First-principles data

ordered Hf₀.₅Zr₀.₅Co₂ (F-43m) by r²SCAN → mean atomic volume 13 Å3/atom
CdNa₂Se₂ (P3m1) by r²SCAN → mean atomic volume 25 Å3/atom
AlB₄Zn (P6/mmm) by PBEsol → mean atomic volume 9 Å3/atom
L12 Ni₃Pd (Pm-3m) by PET-OMat-S (machine-learned potential) → mean atomic volume 12 Å3/atom